Simulation summary

r2SCAN predicts that Mg2NiRuAs2 in #72 has a product of resistivity and electron mean free path along the least favourable axis of 23.6 ×10⁻¹⁶ Ω m².
r2SCAN+rVV10 shifted to the HSE06 gap predicts that ZrP2Se6 in #84 has a refractive index for 589 nm light polarised normal to the c axis of 3.14 and a c-axis refractive index at 589 nm of 3.62.
r2SCAN+rVV10 gives MnSeS in #160 a pressure coefficient of the band gap dE_g/dP of -63.5 meV/GPa, a theoretical hydrostatic deformation potential of the gap (dE_g/dlnV) of 1.91 eV, a theoretical dE_g^dir/d ln V of 1.04 eV, a slope of ln(magnetic moment) vs. ln(volume) of 0.27 and a bulk modulus of 30.0 GPa.
r2SCAN predicts that La2PtSn2 in #12 has a product of resistivity and electron mean free path along the least favourable axis of 44.8 ×10⁻¹⁶ Ω m².
r2SCAN+rVV10 gives Rb2CdU3S8 in #160 a me* of 2.70 m₀.
r2SCAN gives LaGa4Am3O12 in #6 an average Bader volume per La atom of 16.9 Å³, an average Bader volume per Ga atom of 6.7 Å³, an average Bader volume per Am atom of 16.7 Å³ and an average Bader volume per O atom of 11.5 Å³.
r2SCAN predicts that the 237Np Mössbauer spectrum of BaBeNpS4 in #11 has an isomer shift (IS) at the Np site relative to NpAl2 of 1 mm/s.
r2SCAN gives La2Cu3InSn4 in #115 an absorptive part ε2 of the interband dielectric function averaged from 800 to 2500 nm of 37.
r2SCAN+U shifted to the HSE06 gap predicts that Sc2CrF8 in #12 has a static refractive index n(0) of 1.54, an electronic contribution to the dielectric constant of 2.36, a real refractive index (589 nm) of 1.55, an optical birefringence (λ → ∞) of 0.044, an optical birefringence at 589 nm of 0.043 and a V-number of 53.
r2SCAN gives AgNb(PO4)2 in C2/m a silver 4d occupation number per atom of 9.8, an occupied Ag 4d band center relative to the valence band maximum of -1.16 eV, a niobium 4d occupation number per atom of 2.5, an occupied Nb 4d band center relative to the valence band maximum of -6.01 eV, a phosphorus 3p occupation number per atom of 1.0 and an occupied P 3p band center relative to the valence band maximum of -6.35 eV.
r2SCAN predicts that Ca2Ni3PdP4 in #115 has a CIE 1976 lightness of 78, a CIELAB a* (+ red, − green) of 0.00, a CIELAB b* of 18 and a metric chroma C*ab of 18.
r2SCAN gives LaAg2In2 in #139 a product of resistivity and electron mean free path along the least favourable axis of 20.0 ×10⁻¹⁶ Ω m².